Computed values

thermal ALD cycle Mo(CH$_{2}$CHCHCH$_{2}$)$_{3}$ / purge / N$_{2}$O / purge for Mo on Mo(110), doses: 10 Pa for 2 s then 100 Pa for 10 s, with 5 s purges | a mean-field microkinetic model on RPBE//rev-vdW-DF2 (worse than guessing on published processes) (remark: this model missed its lab check; depends on steps whose barriers are unknown; the precursor already loosens a ligand as it lands; the model has no sink for the precursor's carbon, so any that stays limits growth; saturation is unsure, as dense layers rebuild the surface; no growth of Mo, with solid Mo4O11 favoured; that may be false, as this functional puts deposition too far uphill) | net growth per cycle of molybdenum at a deposition temperature of 100 °C 0.00 atoms/nm² | net growth per cycle of molybdenum at a deposition temperature of 200 °C 0.00 atoms/nm²